Compound & Space group & System & Theory & Remark & Result \\
\hline
C₂NbTa & R3m & - & GGA-PBE & - & ΔE_f -0.1 eV atom⁻¹ \\
BiSbTe₃ & Cc & - & GGA-PBE & doubtful: the gap is so narrow that the bands may be inverted & electron effective mass m* 0.32 m_0 \\
La₄Mn₂NiO₁₀ & I4/mmm & - & PBE+U & - & cell volume per atom 13 Å^3/atom \\
CoF2 & P42/mnm & -1.5% biaxial strain in the (001) plane & PBE+U & - & calculated VBM–CBM gap 3.4 eV \\
BiNb₂S₄Sb & P-3m1 & +1% biaxial strain parallel to (0001), zero out-of-plane strain & LDA & doubtful & density of states N(E) averaged over approximately E_F ± 0.2 eV 0.240 states/eV per atom \\
CdCo₂O₃ & I-4m2 & - & PET-OMat-S (machine-learned potential) & not the ground state & bulk modulus 115 GPa \\
N₂SiZn & R3m & (10-10) in-plane biaxial strain of -1.5% & GGA-PBEsol & - & total energy per atom referenced to zero strain 5.840 meV atom⁻¹; average in-plane stress (tensile positive) -5.622 GPa \\
SnTi2MoS8 & P3m1 & - & PBE+D3(BJ) & - & density 4.166 g/cm3; mean nearest-neighbor separation 2.451 Å; a 3.406 Å; c lattice constant 22.49 Å; Ti-site bond length averaged over the 6 nearest neighbours 2.420 Å \\
Bi₃Pt₂ & P6₃/mmc & - & GGA-PBEsol & - & calculated VBM–CBM gap 0.0 eV \\
Au & C2/m & - & AM05 & - & density of states N(E) averaged over approximately E_F ± 0.2 eV 0.288 states/eV per atom; mean Fermi velocity ⟨v_F⟩ 13.64 10⁵ m/s \\
Ba₂NbO₆Ti & P4/mmm & - & revTPSS & doubtful: it includes the strain energy of another functional's geometry & ΔE_f -2.9 eV atom⁻¹ \\
Ge₃Ni₅ & C2/c & - & TPSS & - & cell volume per atom 12 Å^3/atom \\
CuMg₂O₄Zn & Amm2 & - & GGA-PBEsol & - & density of states N(E) averaged over approximately E_F ± 0.2 eV 0.479 states/eV per atom; spin polarisation in the vicinity of the Fermi level -88.47 %; highest spin magnetic moment among all atomic sites 0.580 μB \\
GaScO3 & R-3c & - & r²SCAN & - & ΔE_f -2.8 eV atom⁻¹ \\
Cd4SeTe3 & Cm & -2.4% biaxial strain in the (100) plane & r²SCAN & - & a 17.07 Å; cell length b 4.456 Å; c lattice constant 7.699 Å; density 5.793 g/cm3; mean nearest-neighbor separation 2.730 Å; minimum distance from Te to its nearest neighbors 2.782 Å \\
FeMn₅Sn₂ & Amm2 & pressurized to 5 GPa & GGA-PBEsol & - & magnetic moment per atom 1.2 Bohr magnetons per atom \\
zircon-type GdO₄V & - & - & LAK & - & magnetic moment per atom 1.2 Bohr magnetons per atom \\
CuPd₅Sn₂ & Pmm2 & - & GGA-PBE & - & ΔE_f -0.4 eV atom⁻¹ \\
Ge₃HfNi₆Si₃ & P-6m2 & (0001) in-plane biaxial strain of -2.25% & PET-MAD-S 1.6 (machine-learned potential) & - & total energy per atom referenced to zero strain 12.90 meV atom⁻¹; average in-plane stress (tensile positive) -7.729 GPa \\
MoSi & P2₁3 & (110) in-plane biaxial strain of +1.2% & GGA-PBE & - & density of states N(E) averaged over approximately E_F ± 0.2 eV 0.701 states/eV per atom; total energy per atom referenced to zero strain 5.213 meV atom⁻¹; average in-plane stress (tensile positive) 4.814 GPa \\
Be₂Ge₂Pb & P4/nmm & uniaxial strain ∥ [100]: +4.5% & GGA-PBEsol & doubtful: the k-mesh, or the interpolation on it, may be too coarse & density of states N(E) averaged over approximately E_F ± 0.2 eV 0.253 states/eV per atom \\
HfNi₉V₂ & R-3m & - & GGA-PBE & - & magnetic moment per atom 0.1 Bohr magnetons per atom \\
NbO₄V & Cmmm & - & GGA-PBEsol & - & cell volume per atom 11 Å^3/atom \\
HfN₂Zr & P-6m2 & -3.6% biaxial strain parallel to (0001), zero out-of-plane strain & GGA-PBEsol & - & density of states N(E) averaged over approximately E_F ± 0.2 eV 0.264 states/eV per atom; total energy per atom referenced to zero strain 69.41 meV atom⁻¹; average in-plane stress (tensile positive) -28.33 GPa \\
WMoO6 & Pmm2 & - & HSE06@PBE & - & calculated VBM–CBM gap 1.8 eV \\
NbW₅ & Cmmm & - & r²SCAN & - & density 17.25 g/cm3; mean nearest-neighbor separation 2.740 Å; a 3.185 Å; cell length b 4.508 Å; c lattice constant 13.57 Å; Nb-site bond length averaged over the 8 nearest neighbours 2.791 Å \\
HfMo₂N₃ & C2/m & C2/m atomic arrangement with 50% mixed pairs & r²SCAN & - & density of states N(E) averaged over approximately E_F ± 0.4 eV 0.278 states/eV per atom; ΔE relative to the C2/m ordered structure (33% unlike pairs) -41.11 meV atom⁻¹ \\
langasite-type Ba₃Ga₃NbO₁₄Si₂ & - & - & HSE06@PBE & - & calculated min. direct gap 5.660 eV \\
Ba2LaTaO6 & C2/m & -1% biaxial strain in the (001) plane & GGA-PBEsol & - & a 10.37 Å; cell length b 6.000 Å; c lattice constant 6.167 Å; density 7.248 g/cm3; mean nearest-neighbor separation 2.177 Å; minimum distance from O to its nearest neighbors 2.000 Å \\
AlInN₄Y₂ & P-4m2 & - & GGA-PBE & - & cell volume per atom 15 Å^3/atom \\
Cd₄SSeTe₂ & Pm & uniaxial strain ∥ [010]: +1% & Stillinger-Weber (force field) & - & cell volume per atom 30 Å^3/atom \\
Cd₂HgSe₃ & Imm2 & - & WC & - & Voigt–Reuss–Hill shear modulus 12.28 GPa; Young's modulus (Voigt–Reuss–Hill average) 34.41 GPa; Poisson's ratio (Hill) 0.401; polycrystalline P-wave velocity 3.369 km s⁻¹; polycrystalline shear wave velocity 1.371 km s⁻¹; Debye temperature from elastic constants 152.1 K \\